Computed values

1T-GeTe2 [#164] by r2SCAN+rVV10 → theoretical density 6.39 g cm⁻³, crystal binding energy relative to isolated atoms 2.92 eV atom⁻¹, total density of states (TDOS) at EF 0.609 per eV per atom